First-principles data

- Al2In [C2/m]: DFT-r2SCAN formation energy 0.18 eV per atom
- Sn3S2Se4 [P-3m1]: TM (remark: doubtful: it includes the strain energy of another functional's geometry) formation energy -0.48 eV per atom